Relaxed structures from a DFT study of these cases:
- Mo(CO)6 adsorbed on a full inhibitor layer of benzenethiol (bound by PhSH → C6H5S* + ½ H2; 2.8 per nm²) on bare TiN(100)
- the reaction [C6H5S]* + Mo(CO)6 → [C6H5S]Mo(CO)5* + CO at a full inhibitor layer of benzenethiol (bound by PhSH → C6H5S* + ½ H2; 2.8 per nm²) on bare TiN(100)
- the reaction Mo(CO)6 → Mo(CO)5* + CO* at a full inhibitor layer of benzenethiol (bound by PhSH → C6H5S* + ½ H2; 2.8 per nm²) on bare TiN(100)
- Mo(CO)6 adsorbed on a full inhibitor layer of benzenethiol (bound by PhSH → C6H5S* + ½ H2; 2.8 per nm²), less one molecule per cell, on bare TiN(100)
- the reaction Mo(CO)6 → Mo(CO)5* + CO* at a full inhibitor layer of benzenethiol (bound by PhSH → C6H5S* + ½ H2; 2.8 per nm²), less one molecule per cell, on bare TiN(100)
- the reaction [C6H5S]* + Mo(CO)6 → [C6H5S]Mo(CO)5* + CO at a full inhibitor layer of benzenethiol (bound by PhSH → C6H5S* + ½ H2; 2.8 per nm²), less one molecule per cell, on bare TiN(100)

They can include metastable forms and reference structures, such as a clean host or a free molecule. Learned potentials proposed many of the starting structures, and made any amorphous part.

A slab (C30H25N80S5Ti80), relaxed in r2SCAN+rVV10 with the first 80 atoms held:
220
Lattice="13.3585 0 0 0 13.3585 0 0 0 27.5" pbc="T T F"
N 0 0 6
N 6.679 0 6
Ti 4.676 0.668 6
Ti 11.355 0.668 6
N 2.672 1.336 6
N 9.351 1.336 6
Ti 0.668 2.004 6
Ti 7.347 2.004 6
N 5.343 2.672 6
N 12.023 2.672 6
Ti 3.34 3.34 6
Ti 10.019 3.34 6
N 1.336 4.008 6
N 8.015 4.008 6
Ti 6.011 4.676 6
Ti 12.691 4.676 6
N 4.008 5.343 6
N 10.687 5.343 6
Ti 2.004 6.011 6
Ti 8.683 6.011 6
N 0 6.679 6
N 6.679 6.679 6
Ti 4.676 7.347 6
Ti 11.355 7.347 6
N 2.672 8.015 6
N 9.351 8.015 6
Ti 0.668 8.683 6
Ti 7.347 8.683 6
N 5.343 9.351 6
N 12.023 9.351 6
Ti 3.34 10.019 6
Ti 10.019 10.019 6
N 1.336 10.687 6
N 8.015 10.687 6
Ti 6.011 11.355 6
Ti 12.691 11.355 6
N 4.008 12.023 6
N 10.687 12.023 6
Ti 2.004 12.691 6
Ti 8.683 12.691 6
Ti 0 0 8.112
Ti 6.679 0 8.112
N 4.676 0.668 8.112
N 11.355 0.668 8.112
Ti 2.672 1.336 8.112
Ti 9.351 1.336 8.112
N 0.668 2.004 8.112
N 7.347 2.004 8.112
Ti 5.343 2.672 8.112
Ti 12.023 2.672 8.112
N 3.34 3.34 8.112
N 10.019 3.34 8.112
Ti 1.336 4.008 8.112
Ti 8.015 4.008 8.112
N 6.011 4.676 8.112
N 12.691 4.676 8.112
Ti 4.008 5.343 8.112
Ti 10.687 5.343 8.112
N 2.004 6.011 8.112
N 8.683 6.011 8.112
Ti 0 6.679 8.112
Ti 6.679 6.679 8.112
N 4.676 7.347 8.112
N 11.355 7.347 8.112
Ti 2.672 8.015 8.112
Ti 9.351 8.015 8.112
N 0.668 8.683 8.112
N 7.347 8.683 8.112
Ti 5.343 9.351 8.112
Ti 12.023 9.351 8.112
N 3.34 10.019 8.112
N 10.019 10.019 8.112
Ti 1.336 10.687 8.112
Ti 8.015 10.687 8.112
N 6.011 11.355 8.112
N 12.691 11.355 8.112
Ti 4.008 12.023 8.112
Ti 10.687 12.023 8.112
N 2.004 12.691 8.112
N 8.683 12.691 8.112
Ti 11.339 0.641 10.224
Ti 4.671 0.652 10.211
N 2.668 1.335 10.246
Ti 0.661 2.005 10.23
Ti 7.35 1.993 10.23
N 5.345 2.667 10.239
N 12.019 2.666 10.244
Ti 3.351 3.362 10.231
Ti 10.032 3.367 10.245
N 1.336 4.01 10.24
N 8.02 3.999 10.249
Ti 6.021 4.686 10.201
Ti 12.679 4.681 10.215
Ti 2.007 6.011 10.233
Ti 8.681 5.997 10.247
N 0.002 6.69 10.244
Ti 4.672 7.333 10.223
Ti 11.34 7.323 10.224
Ti 0.675 8.719 10.232
Ti 7.349 8.669 10.231
N 5.339 9.345 10.247
N 12.019 9.349 10.245
Ti 3.329 10.039 10.233
Ti 10.026 10.053 10.24
N 8.016 10.677 10.248
Ti 6.018 11.359 10.205
Ti 12.704 11.361 10.229
Ti 1.996 12.659 10.239
Ti 8.675 12.677 10.238
N -0.001 0.004 10.255
N 6.678 -0.001 10.256
N 9.35 1.338 10.256
N 4.011 5.346 10.259
N 10.684 5.344 10.261
N 6.68 6.678 10.262
N 2.671 8.021 10.251
N 9.351 8.018 10.255
N 1.338 10.689 10.262
N 4.008 12.023 10.266
N 10.686 12.023 10.262
Ti 2.661 1.348 12.232
Ti 5.347 2.671 12.243
Ti 1.358 4.018 12.233
N 6.037 4.619 12.195
Ti 13.349 6.675 12.246
Ti 12.016 9.366 12.241
N 6.031 11.3 12.193
N 4.647 0.714 12.279
N 11.354 0.698 12.301
Ti 9.338 1.323 12.26
Ti 12.023 2.68 12.256
Ti 8.03 3.992 12.295
N 12.717 4.67 12.293
Ti 4.025 5.351 12.347
Ti 6.638 6.666 12.346
N 4.651 7.384 12.305
N 11.352 7.377 12.317
Ti 2.661 8.012 12.254
Ti 9.335 8.006 12.254
N 0.658 8.686 12.343
Ti 5.352 9.347 12.261
N 3.357 10.014 12.337
Ti 8.023 10.675 12.295
N 12.7 11.344 12.297
N 8.665 12.69 12.35
Ti 6.649 13.356 12.339
Ti 13.346 13.351 12.272
N 0.668 2.01 12.388
N 7.336 1.986 12.367
N 3.343 3.343 12.397
N 10.025 3.337 12.39
Ti 10.706 5.353 12.426
N 2.006 6.013 12.389
N 8.673 6.014 12.363
N 7.336 8.667 12.362
N 10.021 10.019 12.391
Ti 4.027 12.043 12.351
Ti 10.688 12.034 12.43
N 2.01 12.71 12.375
Ti 1.361 10.684 12.479
H 12.855 3.521 14.408
S 5.451 12.648 14.53
S 5.403 5.861 14.571
H 0.46 8.147 14.596
H 8.224 5.128 14.707
S 11.134 5.852 14.817
S 11.067 12.714 14.757
H 12.226 10.027 14.853
S 1.546 10.889 14.9
H 8.253 11.812 14.85
C 7.617 4.259 14.953
C 6.213 4.377 15.021
C 7.595 10.958 14.997
C 6.199 11.126 14.954
C 5.373 10.033 15.242
H 4.297 10.168 15.217
H 9.324 3.002 15.296
C 8.243 3.071 15.344
C 12.313 3.385 15.341
C 1.172 8.156 15.411
H 9.211 9.609 15.418
C 8.135 9.72 15.365
C 5.469 3.282 15.482
H 4.391 3.373 15.56
C 7.307 8.659 15.706
C 5.927 8.828 15.658
C 11.61 10.169 15.738
H 13.213 1.482 15.756
C 7.496 2.007 15.831
C 11.456 4.406 15.778
H 0.893 6.078 15.848
C 1.78 9.368 15.766
C 6.113 2.13 15.919
H 5.267 8.021 15.947
C 10.984 11.406 15.935
H 7.733 7.711 16.013
H 7.987 1.092 16.141
C 12.554 2.261 16.12
C 1.404 6.992 16.136
H 5.525 1.315 16.317
H 11.987 8.207 16.512
C 11.508 9.162 16.689
C 2.585 9.38 16.916
C 10.877 4.278 17.045
C 10.287 11.619 17.13
C 2.245 7.01 17.24
H 3.031 10.315 17.234
H 9.811 12.579 17.296
C 11.946 2.132 17.364
H 10.218 5.061 17.403
C 2.817 8.216 17.634
C 11.119 3.152 17.823
H 2.434 6.102 17.8
C 10.786 9.376 17.859
H 12.121 1.249 17.966
C 10.187 10.611 18.079
H 3.452 8.254 18.512
H 10.7 8.586 18.594
H 10.649 3.07 18.796
H 9.628 10.789 18.99

A slab (C30H25N80S5Ti80), relaxed in r2SCAN+rVV10 with the first 80 atoms held:
220
Lattice="13.3585 0 0 0 13.3585 0 0 0 27.5" pbc="T T F"
N 0 0 6
N 6.679 0 6
Ti 4.676 0.668 6
Ti 11.355 0.668 6
N 2.672 1.336 6
N 9.351 1.336 6
Ti 0.668 2.004 6
Ti 7.347 2.004 6
N 5.343 2.672 6
N 12.023 2.672 6
Ti 3.34 3.34 6
Ti 10.019 3.34 6
N 1.336 4.008 6
N 8.015 4.008 6
Ti 6.011 4.676 6
Ti 12.691 4.676 6
N 4.008 5.343 6
N 10.687 5.343 6
Ti 2.004 6.011 6
Ti 8.683 6.011 6
N 0 6.679 6
N 6.679 6.679 6
Ti 4.676 7.347 6
Ti 11.355 7.347 6
N 2.672 8.015 6
N 9.351 8.015 6
Ti 0.668 8.683 6
Ti 7.347 8.683 6
N 5.343 9.351 6
N 12.023 9.351 6
Ti 3.34 10.019 6
Ti 10.019 10.019 6
N 1.336 10.687 6
N 8.015 10.687 6
Ti 6.011 11.355 6
Ti 12.691 11.355 6
N 4.008 12.023 6
N 10.687 12.023 6
Ti 2.004 12.691 6
Ti 8.683 12.691 6
Ti 0 0 8.112
Ti 6.679 0 8.112
N 4.676 0.668 8.112
N 11.355 0.668 8.112
Ti 2.672 1.336 8.112
Ti 9.351 1.336 8.112
N 0.668 2.004 8.112
N 7.347 2.004 8.112
Ti 5.343 2.672 8.112
Ti 12.023 2.672 8.112
N 3.34 3.34 8.112
N 10.019 3.34 8.112
Ti 1.336 4.008 8.112
Ti 8.015 4.008 8.112
N 6.011 4.676 8.112
N 12.691 4.676 8.112
Ti 4.008 5.343 8.112
Ti 10.687 5.343 8.112
N 2.004 6.011 8.112
N 8.683 6.011 8.112
Ti 0 6.679 8.112
Ti 6.679 6.679 8.112
N 4.676 7.347 8.112
N 11.355 7.347 8.112
Ti 2.672 8.015 8.112
Ti 9.351 8.015 8.112
N 0.668 8.683 8.112
N 7.347 8.683 8.112
Ti 5.343 9.351 8.112
Ti 12.023 9.351 8.112
N 3.34 10.019 8.112
N 10.019 10.019 8.112
Ti 1.336 10.687 8.112
Ti 8.015 10.687 8.112
N 6.011 11.355 8.112
N 12.691 11.355 8.112
Ti 4.008 12.023 8.112
Ti 10.687 12.023 8.112
N 2.004 12.691 8.112
N 8.683 12.691 8.112
N 0.002 0.005 10.247
Ti 11.336 0.648 10.249
Ti 4.675 0.659 10.23
N 2.674 1.34 10.248
Ti 0.675 2.017 10.22
Ti 7.358 1.992 10.236
N 5.347 2.67 10.243
N 12.019 2.666 10.244
Ti 3.343 3.371 10.222
Ti 10.019 3.355 10.227
N 1.329 4.012 10.241
Ti 6.004 4.684 10.227
Ti 12.673 4.684 10.227
Ti 2.013 5.996 10.223
Ti 8.699 5.985 10.227
N 0.003 6.691 10.249
N 6.682 6.677 10.244
Ti 4.66 7.324 10.231
Ti 11.347 7.34 10.233
N 9.349 8.012 10.242
Ti 0.667 8.721 10.249
Ti 7.342 8.679 10.221
N 5.337 9.342 10.244
Ti 3.342 10.035 10.232
Ti 10.041 10.035 10.213
N 8.016 10.68 10.242
Ti 6.003 11.361 10.202
Ti 12.7 11.351 10.222
Ti 2.006 12.665 10.225
N 9.351 1.332 10.261
N 8.009 4 10.25
N 4.008 5.346 10.252
N 10.689 5.345 10.256
N 2.666 8.019 10.251
N 12.025 9.351 10.269
N 1.343 10.689 10.257
N 4.008 12.026 10.276
N 10.686 12.023 10.268
Ti 8.674 12.681 10.252
N 6.678 13.357 10.264
Ti -0.001 0.004 12.239
Ti 5.353 2.68 12.235
Ti 12.024 2.672 12.241
Ti 6.674 6.68 12.237
Ti 13.343 6.694 12.235
Ti 9.351 7.993 12.236
N 6.035 11.301 12.194
N 4.658 0.712 12.313
Ti 9.342 1.322 12.285
Ti 2.669 1.356 12.265
N 0.667 2.009 12.325
N 3.341 3.343 12.289
N 10.021 3.326 12.303
Ti 1.329 4.009 12.274
Ti 8.018 4.005 12.292
N 6.021 4.675 12.331
N 12.705 4.679 12.326
N 1.977 6.025 12.329
N 8.671 6.016 12.345
Ti 2.665 8.011 12.252
N 7.346 8.669 12.342
Ti 5.348 9.335 12.28
Ti 12.023 9.393 12.342
N 3.357 10.004 12.325
N 9.982 9.985 12.253
Ti 8.009 10.662 12.261
N 12.732 11.38 12.257
N 2.016 12.728 12.315
N 11.36 0.664 12.416
N 7.342 1.993 12.366
Ti 4.006 5.346 12.414
Ti 10.689 5.338 12.42
N 4.671 7.346 12.367
N 11.352 7.358 12.373
N 0.665 8.691 12.401
Ti 1.363 10.69 12.44
Ti 10.68 12.007 12.388
Ti 4.029 12.05 12.373
N 8.677 12.675 12.404
Ti 6.655 13.342 12.352
S 10.95 10.725 14.581
S 5.438 12.53 14.607
H 1.059 8.376 14.817
S 1.631 11.279 14.785
S 10.723 5.111 14.878
S 3.894 5.249 14.876
H 7.849 5.393 14.924
H 4.136 9.997 14.856
C 5.198 9.826 14.984
C 6.074 10.929 14.955
C 2.824 3.865 15.071
C 9.425 3.949 15.103
C 1.427 4.019 15.111
C 8.08 4.345 15.073
H 0.999 5.017 15.079
H 4.415 2.41 15.159
C 3.34 2.561 15.17
C 7.441 10.7 15.178
H 8.141 11.53 15.168
H 11.141 0.135 15.289
C 2.5 1.461 15.307
C 0.589 2.914 15.29
C 5.664 8.552 15.315
H 2.921 0.464 15.395
C 1.117 1.634 15.379
H 10.734 2.266 15.39
C 9.7 2.591 15.355
H 12.877 3.093 15.363
C 7.057 3.439 15.367
H 6.038 3.816 15.39
H 4.952 7.735 15.387
H 0.48 0.769 15.519
C 7.894 9.42 15.511
C 8.677 1.691 15.629
C 7.013 8.348 15.593
C 7.348 2.115 15.656
C 1.576 8.651 15.731
H 8.95 9.283 15.712
H 8.923 0.66 15.863
H 6.562 1.411 15.898
H 7.372 7.37 15.893
C 1.909 9.993 15.946
C 11.683 11.534 15.96
C 11.577 12.92 16.102
H 1.6 6.656 16.518
C 1.862 7.691 16.696
H 12.34 9.712 16.897
C 12.251 10.788 16.998
C 2.533 10.344 17.153
C 12.017 0.189 17.259
H 2.794 11.382 17.325
H 11.921 1.265 17.361
C 2.492 8.046 17.882
C 2.825 9.379 18.103
C 12.71 11.424 18.141
C 12.593 12.803 18.283
H 2.721 7.291 18.623
H 13.165 10.834 18.928
H 3.32 9.671 19.023
H 12.946 13.294 19.181

A slab (C36H25MoN80O6S5Ti80), relaxed in r2SCAN+rVV10 with the first 80 atoms held:
233
Lattice="13.3585 0 0 0 13.3585 0 0 0 27.5" pbc="T T F"
N 0 0 6
N 6.679 0 6
Ti 4.676 0.668 6
Ti 11.355 0.668 6
N 2.672 1.336 6
N 9.351 1.336 6
Ti 0.668 2.004 6
Ti 7.347 2.004 6
N 5.343 2.672 6
N 12.023 2.672 6
Ti 3.34 3.34 6
Ti 10.019 3.34 6
N 1.336 4.008 6
N 8.015 4.008 6
Ti 6.011 4.676 6
Ti 12.691 4.676 6
N 4.008 5.343 6
N 10.687 5.343 6
Ti 2.004 6.011 6
Ti 8.683 6.011 6
N 0 6.679 6
N 6.679 6.679 6
Ti 4.676 7.347 6
Ti 11.355 7.347 6
N 2.672 8.015 6
N 9.351 8.015 6
Ti 0.668 8.683 6
Ti 7.347 8.683 6
N 5.343 9.351 6
N 12.023 9.351 6
Ti 3.34 10.019 6
Ti 10.019 10.019 6
N 1.336 10.687 6
N 8.015 10.687 6
Ti 6.011 11.355 6
Ti 12.691 11.355 6
N 4.008 12.023 6
N 10.687 12.023 6
Ti 2.004 12.691 6
Ti 8.683 12.691 6
Ti 0 0 8.112
Ti 6.679 0 8.112
N 4.676 0.668 8.112
N 11.355 0.668 8.112
Ti 2.672 1.336 8.112
Ti 9.351 1.336 8.112
N 0.668 2.004 8.112
N 7.347 2.004 8.112
Ti 5.343 2.672 8.112
Ti 12.023 2.672 8.112
N 3.34 3.34 8.112
N 10.019 3.34 8.112
Ti 1.336 4.008 8.112
Ti 8.015 4.008 8.112
N 6.011 4.676 8.112
N 12.691 4.676 8.112
Ti 4.008 5.343 8.112
Ti 10.687 5.343 8.112
N 2.004 6.011 8.112
N 8.683 6.011 8.112
Ti 0 6.679 8.112
Ti 6.679 6.679 8.112
N 4.676 7.347 8.112
N 11.355 7.347 8.112
Ti 2.672 8.015 8.112
Ti 9.351 8.015 8.112
N 0.668 8.683 8.112
N 7.347 8.683 8.112
Ti 5.343 9.351 8.112
Ti 12.023 9.351 8.112
N 3.34 10.019 8.112
N 10.019 10.019 8.112
Ti 1.336 10.687 8.112
Ti 8.015 10.687 8.112
N 6.011 11.355 8.112
N 12.691 11.355 8.112
Ti 4.008 12.023 8.112
Ti 10.687 12.023 8.112
N 2.004 12.691 8.112
N 8.683 12.691 8.112
N 0.002 0.006 10.248
Ti 4.662 0.641 10.237
Ti 11.334 0.652 10.223
N 2.671 1.345 10.25
Ti 0.67 2.013 10.225
Ti 7.345 1.984 10.237
N 5.343 2.664 10.246
N 12.021 2.673 10.245
Ti 10.017 3.349 10.22
Ti 3.346 3.372 10.221
N 1.331 4.011 10.244
N 8.01 4.002 10.248
Ti 6.006 4.682 10.224
Ti 12.687 4.699 10.235
N 10.689 5.341 10.245
Ti 2.007 6.001 10.227
Ti 8.7 6.002 10.243
N 0.003 6.691 10.248
N 6.684 6.677 10.244
Ti 4.664 7.324 10.232
Ti 11.344 7.335 10.241
N 2.675 8.021 10.248
N 9.356 8.015 10.244
Ti 0.679 8.698 10.24
Ti 7.361 8.674 10.223
N 5.348 9.34 10.242
N 12.029 9.35 10.245
Ti 3.351 10.047 10.23
Ti 10.035 10.03 10.218
N 8.015 10.682 10.243
Ti 5.989 11.365 10.214
Ti 12.682 11.367 10.237
Ti 2.021 12.673 10.216
Ti 8.688 12.682 10.243
N 9.345 1.333 10.252
N 4.008 5.346 10.251
N 1.337 10.69 10.255
N 4.005 12.023 10.295
N 10.686 12.023 10.258
N 6.674 13.352 10.266
Ti 13.345 0.013 12.242
Ti 5.356 2.678 12.238
Ti 12.027 2.684 12.24
Ti 6.68 6.674 12.239
Ti 2.68 8.008 12.246
Ti 12.027 9.367 12.239
Ti 8.04 10.672 12.239
N 6.029 11.296 12.226
N 4.647 0.695 12.332
N 11.365 0.689 12.338
Ti 9.33 1.327 12.274
Ti 2.666 1.361 12.267
N 0.662 2.013 12.342
N 3.342 3.343 12.288
N 10.011 3.316 12.28
Ti 1.327 4.01 12.275
Ti 8.013 4.001 12.277
N 6.019 4.671 12.335
N 12.704 4.678 12.336
Ti 10.686 5.329 12.338
N 1.988 6.025 12.319
Ti 13.357 6.701 12.294
Ti 9.351 8.003 12.297
N 7.359 8.676 12.349
Ti 5.371 9.347 12.269
N 3.372 9.988 12.295
N 10.025 10.007 12.303
N 1.997 12.743 12.268
Ti 6.642 13.324 12.35
N 7.335 1.993 12.371
Ti 4.006 5.343 12.411
N 8.677 6.006 12.37
N 4.682 7.346 12.373
N 11.36 7.354 12.362
N 0.679 8.703 12.37
Ti 1.342 10.693 12.365
N 12.691 11.363 12.374
Ti 10.692 12.023 12.448
N 8.657 12.681 12.352
Ti 3.985 12.028 12.563
H 4.511 9.818 14.377
O 13.318 6.934 14.599
O 9.417 8.103 14.566
S 2.096 11.459 14.61
S 5.473 12.556 14.638
S 10.796 4.586 14.834
H 1.667 8.572 14.753
S 10.205 12.16 14.813
S 3.818 5.273 14.866
C 5.455 9.792 14.923
H 4.459 2.461 15.07
C 3.382 2.564 15.143
C 9.293 3.69 15.081
C 2.809 3.845 15.078
H 7.984 5.397 15.059
H 10.323 1.792 15.155
C 9.365 2.297 15.234
C 1.413 3.937 15.185
C 8.047 4.318 15.161
H 0.952 4.916 15.169
C 6.087 11.009 15.234
C 2.6 1.432 15.327
H 5.302 7.687 15.303
H 3.073 0.46 15.393
C 0.631 2.797 15.404
C 9.952 7.538 15.431
C 1.214 1.542 15.471
H 12.916 2.915 15.521
C 6.914 3.58 15.514
C 12.546 6.852 15.47
C 5.861 8.595 15.509
H 11.885 9.858 15.476
H 0.619 0.653 15.647
C 8.23 1.572 15.566
H 5.967 4.101 15.617
C 2.201 8.89 15.644
H 8.321 0.501 15.698
C 7.009 2.216 15.74
C 2.508 10.242 15.805
H 6.146 1.64 16.047
C 11.5 11.913 15.982
C 12.133 10.677 16.146
C 7.17 10.977 16.118
C 6.929 8.586 16.394
H 7.68 11.894 16.377
H 2.249 6.931 16.509
C 2.493 7.976 16.65
Mo 11.023 6.41 16.672
C 7.586 9.778 16.685
H 11.319 0.551 16.757
H 7.237 7.661 16.868
C 11.81 12.949 16.87
C 3.135 10.661 16.985
H 3.376 11.71 17.113
C 13.03 10.481 17.185
H 0.142 9.514 17.312
H 8.43 9.784 17.366
C 12.232 5.099 17.745
C 9.358 5.702 17.678
C 3.117 8.398 17.818
C 12.72 12.751 17.9
C 3.441 9.743 17.977
C 11.219 7.809 18.086
C 13.328 11.514 18.066
O 8.438 5.318 18.234
O 12.914 4.386 18.316
H 12.947 0.21 18.576
O 10.176 2.567 18.589
H 3.351 7.683 18.597
C 9.338 1.829 18.743
O 11.273 8.58 18.934
H 3.934 10.079 18.882
H 0.67 11.349 18.875

A slab (C35H25MoN80O5S5Ti80), relaxed in r2SCAN+rVV10 with the first 80 atoms held:
231
Lattice="13.3585 0 0 0 13.3585 0 0 0 27.5" pbc="T T F"
N 0 0 6
N 6.679 0 6
Ti 4.676 0.668 6
Ti 11.355 0.668 6
N 2.672 1.336 6
N 9.351 1.336 6
Ti 0.668 2.004 6
Ti 7.347 2.004 6
N 5.343 2.672 6
N 12.023 2.672 6
Ti 3.34 3.34 6
Ti 10.019 3.34 6
N 1.336 4.008 6
N 8.015 4.008 6
Ti 6.011 4.676 6
Ti 12.691 4.676 6
N 4.008 5.343 6
N 10.687 5.343 6
Ti 2.004 6.011 6
Ti 8.683 6.011 6
N 0 6.679 6
N 6.679 6.679 6
Ti 4.676 7.347 6
Ti 11.355 7.347 6
N 2.672 8.015 6
N 9.351 8.015 6
Ti 0.668 8.683 6
Ti 7.347 8.683 6
N 5.343 9.351 6
N 12.023 9.351 6
Ti 3.34 10.019 6
Ti 10.019 10.019 6
N 1.336 10.687 6
N 8.015 10.687 6
Ti 6.011 11.355 6
Ti 12.691 11.355 6
N 4.008 12.023 6
N 10.687 12.023 6
Ti 2.004 12.691 6
Ti 8.683 12.691 6
Ti 0 0 8.112
Ti 6.679 0 8.112
N 4.676 0.668 8.112
N 11.355 0.668 8.112
Ti 2.672 1.336 8.112
Ti 9.351 1.336 8.112
N 0.668 2.004 8.112
N 7.347 2.004 8.112
Ti 5.343 2.672 8.112
Ti 12.023 2.672 8.112
N 3.34 3.34 8.112
N 10.019 3.34 8.112
Ti 1.336 4.008 8.112
Ti 8.015 4.008 8.112
N 6.011 4.676 8.112
N 12.691 4.676 8.112
Ti 4.008 5.343 8.112
Ti 10.687 5.343 8.112
N 2.004 6.011 8.112
N 8.683 6.011 8.112
Ti 0 6.679 8.112
Ti 6.679 6.679 8.112
N 4.676 7.347 8.112
N 11.355 7.347 8.112
Ti 2.672 8.015 8.112
Ti 9.351 8.015 8.112
N 0.668 8.683 8.112
N 7.347 8.683 8.112
Ti 5.343 9.351 8.112
Ti 12.023 9.351 8.112
N 3.34 10.019 8.112
N 10.019 10.019 8.112
Ti 1.336 10.687 8.112
Ti 8.015 10.687 8.112
N 6.011 11.355 8.112
N 12.691 11.355 8.112
Ti 4.008 12.023 8.112
Ti 10.687 12.023 8.112
N 2.004 12.691 8.112
N 8.683 12.691 8.112
N 0.002 0.006 10.247
Ti 4.662 0.641 10.238
Ti 11.335 0.652 10.222
N 2.671 1.345 10.25
Ti 0.67 2.013 10.225
Ti 7.345 1.985 10.238
N 5.343 2.664 10.246
N 12.02 2.673 10.245
Ti 10.016 3.35 10.221
Ti 3.346 3.372 10.222
N 1.331 4.011 10.244
N 8.01 4.002 10.248
Ti 6.006 4.682 10.224
Ti 12.687 4.699 10.236
N 10.689 5.341 10.245
Ti 2.006 6.001 10.227
Ti 8.7 6.002 10.243
N 0.003 6.691 10.249
N 6.684 6.677 10.244
Ti 4.664 7.324 10.232
Ti 11.344 7.335 10.241
N 2.675 8.021 10.248
N 9.357 8.015 10.244
Ti 0.679 8.698 10.24
Ti 7.362 8.675 10.224
N 5.348 9.34 10.242
N 12.029 9.35 10.245
Ti 3.351 10.047 10.23
Ti 10.035 10.03 10.218
N 8.015 10.682 10.243
Ti 5.989 11.365 10.214
Ti 12.683 11.367 10.237
Ti 2.021 12.673 10.217
Ti 8.687 12.681 10.241
N 9.345 1.333 10.252
N 4.008 5.346 10.251
N 1.337 10.69 10.255
N 4.005 12.023 10.296
N 10.687 12.023 10.257
N 6.674 13.352 10.266
Ti 13.344 0.013 12.241
Ti 5.356 2.678 12.238
Ti 12.027 2.684 12.24
Ti 6.68 6.674 12.238
Ti 2.68 8.008 12.246
Ti 12.028 9.368 12.24
Ti 8.04 10.672 12.24
N 6.029 11.296 12.226
N 4.647 0.694 12.333
N 11.366 0.69 12.335
Ti 9.332 1.326 12.271
Ti 2.666 1.361 12.267
N 0.662 2.013 12.342
N 3.342 3.343 12.289
N 10.011 3.315 12.283
Ti 1.327 4.01 12.276
Ti 8.013 3.999 12.28
N 6.019 4.671 12.336
N 12.705 4.679 12.337
Ti 10.686 5.33 12.339
N 1.988 6.025 12.318
Ti 13.357 6.702 12.294
Ti 9.352 8.004 12.296
N 7.359 8.676 12.349
Ti 5.371 9.347 12.268
N 3.373 9.987 12.295
N 10.025 10.008 12.305
N 1.997 12.743 12.268
N 8.657 12.682 12.349
N 7.336 1.992 12.374
Ti 4.006 5.343 12.41
N 8.677 6.006 12.368
N 4.682 7.346 12.373
N 11.36 7.354 12.363
N 0.679 8.704 12.37
Ti 1.343 10.693 12.364
N 12.691 11.363 12.375
Ti 10.689 12.022 12.444
Ti 6.643 13.325 12.351
Ti 3.986 12.028 12.567
H 4.522 9.817 14.374
O 13.318 6.947 14.611
O 9.419 8.097 14.567
S 2.106 11.459 14.609
S 5.481 12.556 14.64
S 10.798 4.593 14.831
H 1.696 8.568 14.76
S 10.195 12.19 14.805
S 3.808 5.272 14.865
C 5.466 9.791 14.919
H 7.983 5.401 15.002
H 4.451 2.46 15.071
C 3.374 2.563 15.143
C 9.296 3.7 15.091
C 2.8 3.843 15.075
C 8.047 4.325 15.132
H 10.332 1.81 15.242
C 1.404 3.934 15.179
H 0.941 4.912 15.159
C 6.098 11.008 15.232
C 2.592 1.431 15.331
C 9.372 2.315 15.296
H 5.314 7.686 15.298
H 3.067 0.459 15.399
C 0.622 2.794 15.401
C 9.951 7.534 15.435
H 11.82 9.828 15.364
C 1.207 1.54 15.473
H 12.908 2.912 15.514
C 6.909 3.593 15.482
C 12.547 6.858 15.482
C 5.873 8.594 15.505
C 8.233 1.595 15.628
H 5.958 4.112 15.552
C 2.233 8.891 15.646
H 0.611 0.651 15.653
H 8.325 0.529 15.792
C 7.006 2.236 15.752
C 2.531 10.246 15.804
C 11.483 11.866 15.962
H 6.137 1.665 16.054
C 12.091 10.611 16.068
C 7.182 10.975 16.114
C 6.94 8.584 16.39
H 7.693 11.892 16.371
H 2.294 6.935 16.517
Mo 11.021 6.406 16.678
C 2.534 7.982 16.654
C 7.597 9.776 16.681
H 11.337 0.467 16.834
H 7.249 7.659 16.863
C 11.816 12.854 16.895
C 3.16 10.671 16.98
C 12.988 10.351 17.091
H 3.394 11.723 17.105
H 0.078 9.369 17.175
H 8.442 9.781 17.361
C 12.221 5.09 17.749
C 9.353 5.681 17.669
C 3.159 8.411 17.818
C 12.729 12.592 17.909
C 3.477 9.758 17.973
C 13.312 11.337 18.016
C 11.201 7.795 18.103
O 8.434 5.284 18.216
O 12.893 4.368 18.322
H 12.974 0.013 18.621
H 3.4 7.699 18.599
H 0.654 11.121 18.813
H 3.971 10.1 18.875
O 11.244 8.56 18.958
